Calculated properties

Q: What does GGA-PBE give for N incorporated on the O sublattice (NO) (site 3 of 3) in GeSi₂O₆ (C2, no. 5) (4.17% N substitution)?
A: The total spin moment ms of the cell is 1 μ_B and the largest local magnetic moment (spin contribution) is 0.542 μ_B.